Compound, System, Functional, Remark, Vertical (+1 → 0) level relative to the valence band maximum of 4H-SiC [eV], "Reorganization energy in the final charge state, q = +1 → 0 [eV]", Vertical (0 → +1) level relative to the valence band maximum of 4H-SiC [eV], "Reorganization energy in the final charge state, q = 0 → +1 [eV]", ΔQ (+1/0) [amu^½ Å]
near-interface Si dangling-bond defect backed by one N and two C at nitrided SiO2 on 4H-SiC(11-20), 0.7 Å into the 4H-SiC from interface 2, HSE06, one site in one model; this method failed its lab check, 2.38, 0.98, 0.42, 0.99, 1.9